Calculated properties

Within ωB97M-V with measured sublimation enthalpies, the reaction Rh(acac)3(g) + 9 Zn(C2H5)2(g) → Rh(s) + 9 Zn(g) + 45/2 C2H4(g) + 6 CO(g) + 21/2 H2(g) (acac: acetylacetonate) (remark: this method missed its lab check) is found to have a reaction enthalpy at 298 K of 25.08 eV.
the reaction Mo(N(CH3)2)4(g) + 2 BH3(g) → Mo(s) + 2 BH2N(CH3)2(g) + 2 CH2NH(g) + 2 CH4(g) was studied in ωB97M-V with measured sublimation enthalpies (remark: this method missed its lab check), where its reaction enthalpy at 298 K equals -4.95 eV.
Within ωB97M(2) with measured sublimation enthalpies and rev-vdW-DF2's formation energy of the solid, the reaction WCl6(g) + 5 SiH2Cl2(g) → WSi2(s) + 3 SiCl2(g) + 10 HCl(g) (remark: the same calculation in ωB97M-V missed its lab check) is found to have a reaction enthalpy at 298 K of 6.65 eV.
the reaction CoCp2(g) + 13/4 Al(C2H5)3(g) → CoAl(s) + 9/4 Al(C2H5)2Cp(g) + 11/8 C2H4(g) + 13/4 C2H6(g) was studied in ωB97M-V with measured sublimation enthalpies and rev-vdW-DF2's formation energy of the solid (remark: this method missed its lab check), where its reaction enthalpy at 298 K equals -3.31 eV.
Within ωB97M(2) with measured sublimation enthalpies, the reaction Ir(MeCp)(chd)(g) + 63/4 O2(g) → Ir(s) + 12 CO2(g) + 15/2 H2O(g) (chd: 1,3-cyclohexadiene) (remark: the same calculation in ωB97M-V missed its lab check) is found to have a reaction enthalpy at 298 K of -67.99 eV.
Within ωB97M(2) with measured sublimation enthalpies and rev-vdW-DF2's formation energy of the solid, the reaction Co(CH2CHCH2)(CO)3(g) + 6 SiH2Cl2(g) → CoSi2(s) + 4 SiHCl3(g) + CH3CHCH2(g) + 3 CO(g) + 7/2 H2(g) (remark: the same calculation in ωB97M-V missed its lab check) is found to have a reaction enthalpy at 298 K of 1.39 eV.
Within CCSD(T) with measured sublimation enthalpies and rev-vdW-DF2's formation energy of the solid, the reaction PtCl2(CO)2(g) + 4 SiH3Cl(g) → PtSi(s) + 3 SiCl2(g) + 2 CO(g) + 6 H2(g) is found to have a reaction enthalpy at 298 K of 1.52 eV.
Within ωB97M(2) with measured sublimation enthalpies, the reaction Ru(C6H6)(tmm)(g) + 10 HCOOH(g) → Ru(s) + 20 CO(g) + 16 H2(g) (tmm: trimethylenemethane) (remark: the same calculation in ωB97M-V missed its lab check) is found to have a reaction enthalpy at 298 K of 14.01 eV.
Within ωB97M-V with measured sublimation enthalpies and rev-vdW-DF2's formation energy of the solid, the reaction MoOCl4(g) + 6 Si2Cl6(g) + H2(g) → MoSi2(s) + 10 SiCl4(g) + H2O(g) (remark: this method missed its lab check) is found to have a reaction enthalpy at 298 K of -6.98 eV.
Within ωB97M(2) with measured sublimation enthalpies and rev-vdW-DF2's formation energy of the solid, the deposition of NbSi2(s) from NbF5(g) and 13/2 Si2H6(g), releasing 5/4 SiF4(g) and 39/4 SiH4(g) (remark: the same calculation in ωB97M-V missed its lab check) is found to have a reaction enthalpy at 298 K of -6.00 eV.
the reaction Ni(Me-amd)2(g) + 2/3 Si3H8(g) → NiSi2(s) + 2 CH3NC(CH3)NCH2(g) + 11/3 H2(g) (Me-amd: N,N'-dimethylacetamidinate) was studied in ωB97M-V with measured sublimation enthalpies and rev-vdW-DF2's formation energy of the solid (remark: this method missed its lab check), where its reaction enthalpy at 298 K equals -0.20 eV.
the reaction Ti(CH3CH(CH3)O)4(g) + 6 Al(CH3)2Cl(g) → Al3Ti(s) + 3 Al(CH3)Cl2(g) + 4 CH3CHCH2(g) + 4 CO(g) + 8 H2(g) + 5 CH3(g) was studied in ωB97M(2) with measured sublimation enthalpies and rev-vdW-DF2's formation energy of the solid (remark: the same calculation in ωB97M-V missed its lab check), where its reaction enthalpy at 298 K equals 20.59 eV.
Within ωB97M-V with measured sublimation enthalpies and rev-vdW-DF2's formation energy of the solid, the reaction 7/2 [AlH(CH3)2]2(g) + 1/3 [CuI]3(g) → CuAl2(s) + 4 Al(CH3)3(g) + Al(CH3)2I(g) + 7/2 H2(g) (remark: this method missed its lab check) is found to have a reaction enthalpy at 298 K of 0.92 eV.
the reaction TiCpCl3(g) + 21/2 SiH2Cl2(g) → TiSi2(s) + CpH(g) + 7 SiHCl3(g) + 3/2 SiCl2(g) + 13/2 H2(g) was studied in CCSD(T) with measured sublimation enthalpies and rev-vdW-DF2's formation energy of the solid, where its reaction enthalpy at 298 K equals 2.03 eV.
Within ωB97M(2) with measured sublimation enthalpies and rev-vdW-DF2's formation energy of the solid, the reaction 3 Rh(CH2CHCH2)(CO)2(g) + 4/3 Si3H8(g) → Rh3Si4(s) + 3 CH3CHCH2(g) + 6 CO(g) + 23/6 H2(g) (remark: the same calculation in ωB97M-V missed its lab check) is found to have a reaction enthalpy at 298 K of -5.54 eV.
Within CCSD(T) with measured sublimation enthalpies and rev-vdW-DF2's formation energy of the solid, the reaction Ti(N(CH3)2)3Cp(g) + 1/2 [AlCl3]2(g) + 7/2 H2(g) → TiAl(s) + CpH(g) + 3 HN(CH3)2(g) + 3 HCl(g) is found to have a reaction enthalpy at 298 K of 5.49 eV.
Within ωB97M-V with measured sublimation enthalpies and rev-vdW-DF2's formation energy of the solid, the reaction Ta(N(CH3)2)5(g) + 2 SiH4(g) → TaSi2(s) + 5 CH3NCH2(g) + 13/2 H2(g) (remark: this method missed its lab check) is found to have a reaction enthalpy at 298 K of 4.38 eV.
Within CCSD(T) with measured sublimation enthalpies and rev-vdW-DF2's formation energy of the solid, the reaction 31 Ni(CH2CHCH2)Cp(g) + 6 Si2Cl6(g) + 18 H2(g) → Ni31Si12(s) + 31 CpH(g) + 31 CH2CCH2(g) + 36 HCl(g) is found to have a reaction enthalpy at 298 K of 43.53 eV.
Within ωB97M(2) with measured sublimation enthalpies and rev-vdW-DF2's formation energy of the solid, the reaction Ru(acac)2(CO)2(g) + 3/2 SiH3Cl(g) → RuSi(s) + 4/5 CH2CCCCH2(g) + 1/2 SiHCl3(g) + 2 CH3CHO(g) + 4 CO(g) + 17/5 H2(g) (acac: acetylacetonate) (remark: the same calculation in ωB97M-V missed its lab check) is found to have a reaction enthalpy at 298 K of 6.08 eV.